formula & case & method & remark & result \\
\hline
amorphous phase of In-Ga-Zn-O with 1:3:6 cation stoichiometry & O atom (bonded to 1 In, 1 Ga and 1 Zn; to 1 In, 2 Ga and 1 Zn without the defect; 2.60 Å from the defect) at an O vacancy holding two H (charge +2; as one H on metal and a hydroxyl; the missing O was bonded to 1 Ga and 3 Zn; nearest metals Ga at 1.6 Å, Zn at 2.1 Å, Zn at 2.1 Å, Zn at 2.6 Å and In at 3.4 Å) & DFT (r2SCAN) & such values missed their lab check; a learned potential made the glass & ¹⁷O QCC (C_Q) 2.86 MHz; electric field gradient asymmetry parameter 0.67 \\
F-43m GaAs with [Pb_Ga] = 1.4×10²¹ cm⁻³ (6.25% of Ga sites) & neutral dopants in a periodic supercell, undoped r2SCAN lattice parameters, without SOC & LAK on r2SCAN geometries & not checked against measurements; its carriers are neither clearly free nor bound; the conduction band edge is ill-defined & doping-induced shift of the lowest sublevel of the split conduction band edge (majority spin) -0.599 eV; spectral weight carried by the lowest component of the split majority-spin conduction band edge 39 %; 2nd-lowest majority-spin CBM sublevel shift (doped minus undoped) 0.096 eV; majority-spin spectral weight of the second-lowest split conduction-band-edge level 59 % \\
the intermediate in the aqueous cleavage of the Si-N bond of Si(OSi(OH)3)(OH)2-NHSiH3 (a cluster model of nitride with silica on it) by H2PO4⁻ & 3 further explicit waters, etchant at 1 mol/L, associative path; at this point: adduct & ωB97M-V/SMD//B3LYP-D4 & - & Si–N(leaving group) Wiberg bond index 0.40; IAO charge on the central Si atom 1.85 e; IAO charge on the leaving N -0.94 e \\
polar o-Hf0.5Zr0.5O2 co-doped on the cation sublattice with La (6.25%) and Ta (6.25%) & +2% biaxially strained (001) film, disorder represented by a single Hf14Zr14La2Ta2O64 SQS, concerted polarization flip, polar and spacer layers exchanging roles & DFT-PBEsol & not checked against measurements & polarisation switching barrier 10.1 meV per formula unit; reaction energy of polarization switching, E_final − E_initial, without dopant rearrangement -4.3 meV per formula unit; Ps = ΔP/2 along the c axis 43.7 μC cm⁻² \\